Simulation summary

Task: estimate the DFT (r2SCAN) result for ZrCuSiAs-type LaZnAsO in #129.
Answer: Zn quadrupolar coupling constant C<sub>Q</sub> (absolute value) 2.22 MHz, highest ν<sub>NQR</sub>(Zn) 0.665 MHz, V<sub>zz</sub> at the As nucleus -0.64 ×10²¹ V/m², EFG asymmetry parameter η at the As site 0.00, As quadrupolar coupling constant C<sub>Q</sub> (absolute value) 4.78 MHz and highest ν<sub>NQR</sub>(As) 2.39 MHz

Task: estimate the DFT (r2SCAN) result for Sr<sub>3</sub>PdGa<sub>3</sub> in #12.
Answer: V<sub>zz</sub> at the Pd nucleus 5.72 ×10²¹ V/m², EFG asymmetry parameter η at the Pd site 0.38, Pd quadrupolar coupling constant C<sub>Q</sub> (absolute value) 91.3 MHz and highest ν<sub>NQR</sub>(Pd) 26.6 MHz

Q: What does DFT (r2SCAN) give for Sr<sub>3</sub>Ga<sub>10</sub>GeO<sub>20</sub> in #12?
A: The energy above the convex hull is 7 meV atom⁻¹, the E<sub>coh</sub> is 5.09 eV atom⁻¹ and the theoretical density is 5.16 g/cc.

Q: What does DFT (r2SCAN) give for V<sub>4</sub>Cr<sub>3</sub> in #8?
A: The largest local spin moment inside an integration sphere is 1.64 Bohr magnetons.

Task: estimate the r2SCAN+U result for phosphophyllite (Zn<sub>2</sub>Fe(PO<sub>4</sub>)<sub>2</sub>·4H<sub>2</sub>O).
Answer: m<sub>e</sub>* (DOS) 0.32 m_0, N<sub>c</sub> at 300 K 4.4e+18 cm^-3, CB1–CB2 separation within the CBM spin channel 0.66 eV, spin splitting between the conduction band edges 0.07 eV, density-of-states mass m<sub>d</sub>* for holes 20 m_0 and VB effective density of states at 300 K 2.3e+21 cm^-3

Q: What does hybrid DFT (HSE06) give for FrMn(SeO<sub>4</sub>)<sub>2</sub> in #12?
A: The max. abs. magnetic moment per Mn atom (within atomic spheres) is 3.39 Bohr magnetons.

Q: What does DFT (r2SCAN) give for Hf<sub>2</sub>Ru<sub>3</sub>Al in #123?
A: The ε<sub>2</sub> at 3 eV excluding the intraband (Drude) term is 18 and the ε<sub>2</sub> at 5 eV excluding the intraband (Drude) term is 13.

Q: What does hybrid DFT (HSE06) give for AgCuO<sub>2</sub> in #10?
A: The calculated E<sub>g</sub>^dir is 1.10 eV, the calculated electronic band gap E<sub>g</sub> with SOC included is 0.52 eV and the calculated lowest direct bandgap including spin-orbit interaction is 1.09 eV.

Task: estimate the r2SCAN+rVV10 result for C<sub>9</sub>H<sub>9</sub>N<sub>3</sub>O<sub>2</sub>S<sub>2</sub> in #2.
Answer: E(VB) − E(VB−1) 0.21 eV

Q: What does DFT (r2SCAN) give for Y<sub>2</sub>HfIr<sub>4</sub>Ge<sub>3</sub> in #115?
A: The ε<sub>2</sub> at 0.5 eV excluding the intraband (Drude) term is 45, the ε<sub>2</sub> at 0.75 eV excluding the intraband (Drude) term is 28, the ε<sub>2</sub> at 1 eV excluding the intraband (Drude) term is 25, the ε<sub>2</sub> at 1.25 eV excluding the intraband (Drude) term is 20, the ε<sub>2</sub> at 1.5 eV excluding the intraband (Drude) term is 12 and the ε<sub>2</sub> at 2 eV excluding the intraband (Drude) term is 14.

Task: estimate the DFT (r2SCAN) result for BiInNbO<sub>6</sub> in #102.
Answer: lightness in the CIE L*a*b* color space 53, CIE a* -4, color parameter b* 11 and C*<sub>ab</sub> 11

Task: estimate the DFT (r2SCAN) result for ordered In<sub>0.5</sub>Al<sub>0.5</sub>N in #26.
Answer: hole effective mass along the a axis 0.44 m_0, hole effective mass along the c axis 3.2 m_0 and hole mass along the b-axis 5.0 m_0

Task: estimate the DFT (r2SCAN) result for TiTaGaN in #187.
Answer: Fermi-level DOS including spin-orbit effects 0.51 per eV per atom

Task: estimate the DFT (r2SCAN) result for Fr<sub>2</sub>AgGa<sub>3</sub>F<sub>12</sub> in #166.
Answer: average volume per atom 16 Å^3/atom

Q: What does DFT (r2SCAN) give for Hf<sub>4</sub>AuGaC<sub>2</sub> in #187?
A: The hafnium 5d occupation number per atom is 2.9, the occupied Hf 5d band center relative to the Fermi level is -2.90 eV, the gold 5d occupation number per atom is 9.5, the occupied Au 5d band center relative to the Fermi level is -4.89 eV, the gallium 4s occupation number per atom is 1.2 and the occupied Ga 4s band center relative to the Fermi level is -5.91 eV.

Task: estimate the DFT (r2SCAN) result for Sc2RuGe in P4/mmm.
Answer: ρλ along the worst axis 22.3 ×10⁻¹⁶ Ω m²

Task: estimate the DFT (r2SCAN) result for Sc<sub>2</sub>MoRu<sub>3</sub> in #65.
Answer: ΔH<sub>f</sub> -0.4 eV atom⁻¹

Q: What does DFT (r2SCAN) give for NbNiRhIn in F-43m?
A: The reflectance dip wavelength is 570 nm and the reflectance at the dip is 47 %.

Q: What does hybrid DFT (HSE06) give for C4H6CuO5 in Pmn21?
A: The max. abs. magnetic moment per Cu atom (within atomic spheres) is 0.77 Bohr magnetons.

Task: estimate the DFT (r2SCAN) result for IrPtP in #14.
Answer: ε<sub>2</sub> at 0.5 eV excluding the intraband (Drude) term 49, ε<sub>2</sub> at 0.75 eV excluding the intraband (Drude) term 33, ε<sub>2</sub> at 1 eV excluding the intraband (Drude) term 31, ε<sub>2</sub> at 1.25 eV excluding the intraband (Drude) term 39, ε<sub>2</sub> at 1.5 eV excluding the intraband (Drude) term 37 and ε<sub>2</sub> at 2 eV excluding the intraband (Drude) term 31

Q: What does hybrid DFT (HSE06) give for Rb2NaMnF6 in I4/mmm?
A: The max. abs. magnetic moment per Mn atom (within atomic spheres) is 3.30 Bohr magnetons.

Q: What does DFT (r2SCAN) give for Fe<sub>6</sub>GaB<sub>2</sub> in #71?
A: The average volume per atom is 10 Å^3/atom.

Q: What does r2SCAN+U+rVV10 give for Tl<sub>2</sub>AgVCl<sub>6</sub> in #12?
A: The energy separation to the next valence band of the same spin is 0.00 eV.

Q: What does DFT (r2SCAN) give for YRh<sub>6</sub>Si<sub>4</sub> in #187?
A: The bare intraband plasma frequency ħω_p is 3.41 eV, the smallest principal Drude plasma energy ħω_p is 3.28 eV, the energy of the lowest plasmon mode is 8.71 eV, the opaque-surface solar absorptance α<sub>sol</sub> is 46 %, the visible light transmittance of a 10 nm film is 23 % and the width of the photon-energy range with hyperbolic dispersion is 0.00 eV.